compound  space group  system  method  remark  result
amorphous In-Zn oxide (In:Zn = 1:3)  -  In atom (bonded to 6 O; 3.54 Å from the defect) at an O vacancy with one H 3.4 Å away (charge -1; as H on metal; the missing O was bonded to 4 Zn; the metals nearest to the vacant site are In at 1.8 Å, Zn at 1.9 Å, Zn at 1.9 Å, Zn at 2.7 Å and Zn at 3.1 Å)  r2SCAN  not checked against measurements; a learned potential made the glass; it may ionize in a larger cell; metals trap two of the electrons, and in HSE06 such forms are almost never as stable as charge +1; without the cell's charged background, about 0.2 eV higher per unit of positive charge; with the core hole its sign may differ  initial-state In 1s binding energy relative to the average for indium in the defect-free film -0.55 eV; initial-state In 1s core-level binding energy shift relative to the same atom in the defect-free structure 0.02 eV
V_O near the GeO2/Ge(001) interface  -  1.9 Å into the amorphous GeO2 from interface 1, total charge 0, reaction: Ge-Ge + H2O → Ge-OH + H-Ge  r2SCAN+rVV10  one path at one site in one model; may include a change elsewhere in the stack; the products have a lower arrangement; not checked against measurements  reverse barrier 0.98 eV; energy change of the reaction (products minus reactants) 0.66 eV
AsNb  I41md  freestanding (112) thin film (t = 0.68 nm), asymmetric slab of 6 atomic layers, ordered O adlayer of 3.2 atoms/nm² on the Nb-terminated top surface, T = 300 K, transport along [11-1]  PBEsol + non-self-consistent spin-orbit coupling on rescaled r2SCAN geometries  not checked against measurements; functionals differ widely on its moments  G_ball/W 2.34 G₀/nm; ballistic conductance per unit cross-sectional area 0.269 ×10¹⁵ S/m²; ballistic G/A as a fraction of the bulk value 9.39; conductivity normalised by its bulk value at the same constant τ 5.95
Si0.5Ge0.5(100) decorated with OH on each dimer's Si atom and H on its Ge atom, zigzag along the row  -  band of the bend of GeH bonded to Ge and two Si (the higher in wavenumber of 2 such; one mode per cell) at the reacting site after the step O-H* + MoO2Cl2 → O-MoO2Cl* + HCl, slab model with a cell area of 1.2 nm²  PBEsol  one random arrangement of the alloy; the product may have lower forms  ν̃_harm 553 cm^-1